First-principles data

According to optB88-vdW//r2SCAN+rVV10, tricarbonyl(trimethylenemethane)ruthenium adsorbed on a full inhibitor layer of 1,3-dimethylimidazol-2-ylidene (bound by IMe + H* → C5H9N2*; 0.7 per nm²) on methylated amorphous SiO2 as a model for SiOCH, with 2.8 Si–CH3 nm⁻² and 1.4 OH nm⁻² (surface cell area 1.45 nm²) (remark: not checked against measurements; one patch of a glass that a learned potential made; the slab may have a lower form) has an energy change on adsorption of the intact molecule (negative if bound) of -0.69 eV.